## Ru(CH3C(O)CHC(CH2)O) fragment adsorbed on the (0001) surface of ruthenium
rev-vdW-DF2 results
d_min(Ru_ads-Ru_surf): 2.33 Å
minimum adsorbate–surface C–Ru distance: 2.18 Å
minimum adsorbate–surface O–Ru distance: 2.06 Å
longest intra-adsorbate C-C bond length: 1.50 Å
maximum C-O bond length within the adsorbate: 1.31 Å
length of the Ru–O bond in the adsorbed state: 2.06 Å